With r2SCAN on HSE06 geometries, we obtain for F on O's site next to La on Zr's site in HfZrO4 (Pc) (polar orthorhombic phase, Hf and Zr in alternate (001) planes, charge -1, spin 1/2, on the O site with 1 Hf and 2 Zr at a mean 2.11 Å, about C1 symmetry, nucleus: Zr with 6 O at 2.11 to 2.42 Å and 1 F at 2.17 Å, with the most spin) (remark: this charge is never the stable one) a net spin within the atom's Voronoi cell of 0.430 electrons.

With r2SCAN + T-matrix and Boltzmann transport, we obtain for Cr replacing Ga in GaP (charge state -1, 4 unpaired electrons, free-carrier scattering neglected, defect concentration 1 × 10²⁰ cm⁻³) (remark: this method missed its lab check on dopants that give free carriers; the defect's scattering is probably a little low; leaves out scattering by the defect's spin or reorientation; rough, as its electronic state depends on the k-points) a κ_ph at T = 200 K of 29.6 W/(m·K), a κ_ph at T = 400 K of 18.7 W/(m·K) and a κ_ph at T = 600 K of 14.1 W/(m·K).

With RPBE ΔSCF on r2SCAN+rVV10 geometries, we obtain for an O atom (in C5MoO5; bonded to C; one of 2 alike) of the adsorbed product of the step Mo(CO)6 → Mo(CO)5* + CO* on bare Ta(110) (coverage 0.81 per nm²) (remark: not checked against measurements; the product may have lower forms; a charge-transfer final state, so the main line may lie higher) a core-level shift (CLS) of O 1s, after addition of the surface's pre-adsorption work function, with respect to O bound to C in the free hexacarbonylmolybdenum(0) molecule of -2.65 eV.

Calculations on the V_P defect at the 90° Shockley partial with P core in InP (F-43m, cubic) (Burgers vector 1/6⟨112⟩, line along ⟨110⟩, glide plane (111), core structure: glide set, with the double-period reconstruction, one defect per 16.7 Å of line) with r2SCAN (remark: a neighbour fills the vacancy at the core or in the bulk) yield a distance of the lowest-energy site from the dislocation core centre, charge state -1 of 0.6 Å.

Calculations on WOCl4 adsorbed at the bare (-111) face of monoclinic ZrO2 (intact molecule, surface coverage 0.75 nm^-2) with r2SCAN+rVV10 (remark: not checked against measurements; partly dissociated, with a bond stretched by over 18%) yield an E_ads (negative for stable adsorption) of -3.13 eV.

With RPBE on r2SCAN geometries, we obtain for Sn replacing Al in Al3Ru2 (I4/mmm, tetragonal) (most stable of the symmetry-inequivalent sites) (remark: not checked against measurements) a solution energy of Sn relative to bulk Sn and bulk Al of 1.19 eV.

With transition-state theory on HSE06-D3(BJ)//r2SCAN+rVV10, we obtain for the reaction N-GaMe2* + NH3 + NH3 → N-GaMe(NH2)* + CH4 + NH3 (co-reactant's ligand exchange; following N-H* + GaMe3 → N-GaMe2* + CH4; the grafted Ga is bonded to one N and one NH2 of the surface) on β-Si3N4(0001) with respective NH2 and NH surface densities of 6.0 and 6.0 nm⁻² (computational cell spanning 1.50 nm^2) (remark: r2SCAN+rVV10 missed its lab check on barriers) a decadic logarithm of the unimolecular rate constant (s⁻¹) for reaction of the adsorbed complex at 100 °C of -11.6, a decadic logarithm of the unimolecular rate constant (s⁻¹) for reaction of the adsorbed complex at 200 °C of -6.9, a decadic logarithm of the unimolecular rate constant (s⁻¹) for reaction of the adsorbed complex at 300 °C of -3.8 and a decadic logarithm of the unimolecular rate constant (s⁻¹) for reaction of the adsorbed complex at 400 °C of -1.6.

Calculations on the etch step *Ta + *OH + HI(g) → *Ta-I + H2O(g) (HI turning OH into H2O) on amorphous Ta2O5 surface with a coverage of 4.7 OH/nm² (site Ta initially bonded to O at 1.86, 1.90, 1.93, 1.97, 2.16 and 2.17 Å, 1.27 nm² cell) with rev-vdW-DF2//r2SCAN+rVV10 (remark: not checked against measurements; a higher saddle may lie on the way; one patch of a glass that a learned potential made; the saddle covers only a later part of the step; the saddle covers only part of the step; the surface is metastable, as it has a lower form) yield a backward activation energy E_a,b (adsorbed products as reference) of 0.10 eV.

With r2SCAN-D4//ωB97X-D3(BJ), we obtain for the gas-phase dissociation Se(NH2)(OtBu) → Se(NH2) + OtBu (remark: not checked against measurements) a bond cleavage energy at 0 K of 2.12 eV.

Calculations on an O atom (of a hydroxyl; neighbours Ga at 1.94 Å (which has 4 O), In at 2.29 Å (5 O), In at 2.35 Å (6 O); H at 0.978 Å; 0.98 Å from the defect) at interstitial H (charge +1; as a hydroxyl; nearest metals Ga at 2.4 Å, In at 2.6 Å, In at 2.7 Å, In at 3.4 Å and In at 3.6 Å) in a-In-Ga-O (cation ratio In:Ga = 3:1) (broadened by 1 eV, energy scale aligned to the experimental peak of ZnO) with r2SCAN with half a core hole (remark: not checked against measurements; a learned potential made the glass) yield an oxygen K-edge photoabsorption cross section at peak 1 of 3 of 1.50 Mb, an O K-edge XANES peak height (absolute cross section, 2nd of 3 peaks) of 1.21 Mb and a peak absorption cross section σ_peak at the oxygen K edge (3rd peak out of 3) of 0.64 Mb.

Calculations on the CH3CH2OH* → CH2CH2OH* + H* step on the (0001) facet of Ru precovered with 1.3 DMBD per nm² (1.59 nm² cell, dmbd: 2,3-dimethylbutadiene) with optB88-vdW//rev-vdW-DF2 (remark: the same calculation in rev-vdW-DF2 missed its lab check on clean surfaces' barriers; the clean surface's cell may differ in width) yield a transition-state destabilization relative to the clean surface, both energies referenced to the gas (positive = less stable) of 0.13 eV.

Calculations on a complex of B replacing Al and a H interstitial defect in AlN (net magnetization 0 μB (q = +1), 1 μB (q = 0)) with HSE06 (remark: one charge is never the lowest (negative U); such energies were too low in their lab check) yield an E_em^vert (e⁻ capture, initial q = +1) of 0.42 eV, a vertical optical ionization energy, electron to the conduction band, initial charge state 0 of 2.47 eV, a vertical emission energy for radiative hole capture at charge state 0 of 3.12 eV and a vertical photoionization energy for hole emission from charge state +1 of 5.17 eV.

With BEEF-vdW on rescaled rev-vdW-DF2 geometries, we obtain for Ag in place of one Al atom in the top plane of the Al-terminated NiAl(100) surface (remark: the same calculation in rev-vdW-DF2 missed its lab check on pure metals) a seg. energy (ref. like site at depth 5.7 Å, negative favors this site) of -1.82 eV.

With r2SCAN, we obtain for substitutional Fe on the Ge site at the 30° Shockley partial dislocation in Ge (Fd-3m, cubic) (Burgers vector 1/6⟨112⟩, line along ⟨110⟩, glide plane (111), core structure: glide set, with its core atoms paired along the line, one defect per 16.1 Å of line) a nearest-neighbor distance of Fe in bulk, q = -1 of 2.41 Å, a Löwdin charge of Fe in the bulk, charge state -1 of 1.01 e and a local magnetic moment of Fe in the bulk host, charge state -1 (Hirshfeld partitioning) of 3.52 μB.

With PBEsol ΔSCF on HSE06 geometries, we obtain for a Si atom (bonded to 3 N at 1.76 to 1.87 Å and 1 Si at 2.50 Å; 2.1 Å from the defect's centre; 1.1 Å into the amorphous Si3N4 from the interface) at an N vacancy (charge -1; 1.2 Å into the amorphous Si3N4 from the interface) in a stack of Si3N4 on Si(111) (remark: atoms' shifts narrowly missed their lab check; one small model of the interface; the frozen core made Si's shifts 12% too large in test molecules) a Si 2p binding energy shift with respect to the same atom without the defect of -1.77 eV, a Si 2p ΔBE, initial-state part (with defect minus without, same atom) of -1.10 eV and a final-state contribution to the Si 2p core-level shift relative to the same atom without the defect of -0.67 eV.

With ωB97X-D3(BJ), we obtain for the gas-phase protolysis WF5I + HI → WF4I2 + HF an interatomic distance R(W-I) of the newly created bond in the first product of 2.62 Å, a MBO of the newly formed W–I bond in product 1 of 1.11, a charge on W in the first product from Hirshfeld population analysis of 0.73 e, a H-F bond length in the second product (bond formed by the reaction) of 0.93 Å and a Mayer bond order of the second product's new hydrogen–fluorine bond of 0.97.

Calculations on the bcc-Mo Σ5 (001) twist grain boundary containing Zn (taking the place of molybdenum atoms, 2.01 solute atoms per square nanometre) with r2SCAN yield a closest Zn-Mo approach of 2.56 Å, a Bader charge on the zinc solute of -0.34 e and a Δδ_n (normal expansion, relative to clean GB) of -0.03 Å.

With HSE06+D3(BJ), we obtain for S_O near the amorphous HfO2/MoS2 monolayer heterointerface (a-HfO2 side, 0.9 Å from interface 2, site with 3 Hf nearest neighbors) (remark: one site in one model; a metastable level; a nearby site is lower; a lower state of another sort isn't counted; includes a wider rearrangement of the stack; not converged with the cell's size; this method missed its lab check; includes rebonding) a vertical charge transition level (+3 → +2, at the charge-+3 geometry) above the valence band edge of monolayer MoS2 of 1.48 eV, an ionic relaxation energy in charge state +2 after a vertical transition from charge state +3 of 1.34 eV and a configuration coordinate displacement ΔQ for the +3/+2 transition of 24.3 amu^½ Å.

With G0W0@ωB97X-D3(BJ)//ωB97X-D3(BJ), we obtain for gaseous GeH2FCl (name: chlorofluorogermane) a BE of occupied level 1 (levels counted from the highest, degeneracies grouped) of 12.1 eV, a BE of occupied level 2 (levels counted from the highest, degeneracies grouped) of 12.4 eV, a BE of occupied level 3 (levels counted from the highest, degeneracies grouped) of 13.5 eV, a BE of occupied level 4 (levels counted from the highest, degeneracies grouped) of 13.7 eV, a BE of occupied level 5 (levels counted from the highest, degeneracies grouped) of 15.4 eV and a BE of occupied level 6 (levels counted from the highest, degeneracies grouped) of 15.6 eV.

With HSE06 ΔSCF on r2SCAN+rVV10 geometries, we obtain for a C atom (in C6H13O3V; bonded to O and 2 C) of the adsorbed product of the step O-VO(OiPr)2* + H → O-VO(OiPr)(OCMe2)* + H2 (earlier: VO(OiPr)3 binds at O-H and loses OiPr as iPrOH) on (101)-oriented α-cristobalite SiO2 with a single-silanol surface concentration of 4.9 × 10¹⁴ cm⁻² (adsorbate coverage of 0.61 per nm²) (remark: its lab check passed, but had no case like this; the product may have lower forms; less sure, as electrons probably drifted into a level that the hole pulls down) a C 1s binding energy (referenced to the vacuum level of the adsorbate-free surface, calibrated to one measured line) of 293.13 eV.

With HSE06, we obtain for a V_O + NH complex near the a-HfO2/a-In2O3 interface (a-In2O3 side of interface 1, d = 2.4 Å) (remark: one site in one model; shallow levels aren't counted; the passivant doesn't stay bonded at the defect; the defect moves or rebonds away from this site; includes a wider rearrangement of the stack; a more oxidized form may be more stable) a stable charge state q at E_F = E_V (amorphous In2O3) of 6 e.

Calculations on zinc–oxygen bond breaking in Zn(OH)(H2O)2–OIn(OH)2(H2O) on reaction with H3PO4 in water (cluster model of an oxide of indium, gallium, zinc or tin, for example IGZO or ITO) (extra explicit waters: 3, etchant: 1 M, path: new group binds to the metal first) with PBE0-D3(BJ)/SMD//B3LYP-D4 (remark: this method missed its lab check; a lower path may exist; the metal has fewer neighbors than in many solids, so may react far more easily than its film; the metal may hold too few waters; ωB97M-V's barriers on metals are below measured ones; forms with a further bridge, which can be much lower, were left out) yield a Gibbs free energy of activation ΔG‡ at 25 °C for the greatest climb from the reactants or any previously reached minimum of 34.2 kJ/mol and a log10 of the per-bond transition state theory rate in s⁻¹ at 25 °C in 1 M etchant of 6.8.

With ωB97X-D3(BJ), we obtain for the vapor-phase oxidative addition of HF at the metal center of Ru(dmbd)(CO)2 leading to RuH(dmbd)F(CO)2 (dmbd: 2,3-dimethylbutadiene) a molar activation entropy from infinitely separated reactants along the singlet reaction path at 1 bar and 298 K of -145.4 J/(mol K) and a ΔE_ZPE (singlet TS minus separated reactants) of -2.0 kJ/mol.

With PBEsol ΔSCF on r2SCAN+rVV10 geometries, we obtain for a surface Si atom (bonded to H, Si and Ge, and to O of the adsorbate; level with the adsorbate-free surface's top heavy atom) beside reacted tBuOH (split into C4H9O (on Si) and H (on Ge)) on Si0.5Ge0.5(100)-(2×1), with one H on each dimer atom (coverage 0.82 per nm²) (remark: one random arrangement of the alloy; other products may be lower) a Si 2p3/2 binding energy (referenced to the vacuum level of the adsorbate-free surface, calibrated to one measured line) of 104.85 eV and a Si 2p3/2 BE shift from the substrate signal of 0.77 eV.

With r2SCAN on r2SCAN+rVV10 geometries, we obtain for reacted HBr (split into Br (on Al) and H (on O)) on hydroxyl-terminated alpha-Al2O3(0001) with 5.1 terminal and 5.1 bridging OH groups per square nanometer (adsorbate coverage of 0.73 per nm²) (remark: other products may be lower) a ΔE_vac (adsorbate-covered minus adsorbate-free surface) of -0.24 eV.

Calculations on BP:Te (F-43m, [Te] = 2.7×10²¹ cm⁻³, 6.25% of the P sublattice) (periodic neutral impurities, r2SCAN lattice of the undoped host, spin-orbit coupling neglected) with TASK on r2SCAN geometries (remark: not checked against measurements) yield a penetration of the Fermi level into the conduction band of the impurity-free host with as many electrons in a uniform positive background of 0.500 eV.

Calculations on an O atom (neighbours Ga at 1.86 Å (which has 4 O), Zn at 2.10 Å (5 O), In at 2.13 Å (6 O), In at 2.44 Å (5 O)) in amorphous InGaZnO_x (In/Ga/Zn molar ratio 3/2/1) (defect-free, melt-quenched sample 2, broadened by 1 eV, energy scale aligned to the experimental peak of ZnO) with r2SCAN with half a core hole (remark: such values missed their lab check; a learned potential made the glass) yield a rising-edge energy at 0.25 Mb in the O K-edge absorption spectrum of 532.12 eV, a centre of gravity of the oxygen K-edge X-ray absorption spectrum over 528–548 eV of 538.60 eV, an energy of the 1st of 3 peaks in the oxygen K-edge X-ray absorption spectrum of 534.8 eV, an O K-edge XAS peak position (peak 2 of 3) of 537.2 eV and an O K-edge XAS peak energy E_peak (3rd of 3) of 539.2 eV.

With B3LYP-D4/C-PCM, we obtain for the first intermediate in the aqueous oxidation of the Si-Si bond of SiF3-SiF3 (a cluster model of silicon) by H2O2 (3 further explicit waters, etchant at 1 mol/L, multistep oxidation; at this point: adduct) a Si–Si distance to the leaving group of 2.315 Å, a new Si–O bond length of 2.030 Å and an angle subtended at the central atom by the added group and the leaving group of 89 °.

With LAK on r2SCAN geometries, we obtain for an O atom (bonded to 1 Ga and 2 Zn; 3.71 Å from the defect) at interstitial H (charge -1; as a hydroxyl; nearest metals Ga at 2.5 Å, Zn at 2.6 Å, Ga at 2.7 Å, Zn at 2.7 Å and Zn at 2.7 Å) in a-Ga-Zn-O (cation ratio Ga:Zn = 1:2) (remark: such values missed their lab check; a learned potential made the glass; metals trap two of the electrons, and in HSE06 such forms are almost never as stable as charge +1) a ¹⁷O QCC (C_Q) of -5.27 MHz.

Calculations on an ordered monolayer of the alcohol C12H26O (R-OH → RO* + H*, R = dodecyl, H* on a surface anion) on clean MgO(100) surface (3.79 molecules/nm², 1 per cell) with BEEF-vdW on rev-vdW-DF2 geometries (remark: not checked against measurements; protons moved, so the layer isn't quite the equation's product) yield a monolayer formation energy per molecule from the uncoated substrate and the vapor (negative values favorable) of -1.26 eV.

With harmonic transition-state theory on RPBE//rev-vdW-DF2, we obtain for the reaction Ru(cyclo[CCHCHCHCH])* → Ru* + cyclo[CCHCHCHCH]* on Ru/Si-terminated CsCl-type RuSi(110) precovered with 14.4 Si per nm² (periodic surface cell of 0.97 square nanometres) (remark: the surface itself rearranges; the layer rearranges into a higher form than its reference, and a lower one may exist; only an estimate, as no saddle converged) a base-10 logarithm of the per-site reverse rate constant in s⁻¹ at 300 °C and unit coverages of -1.3.

Calculations on Re on Ge's site in cristobalite-like GeSe2 (I-42d) with r2SCAN+rVV10 (remark: the spin is unsure; this charge state isn't settled) yield a m_loc(Re), q = +2, PAW-sphere projection of 0.54 μB, a m_loc(Re), q = 0, PAW-sphere projection of 0.67 μB and a m_loc(Re), q = -2, PAW-sphere projection of 0.57 μB.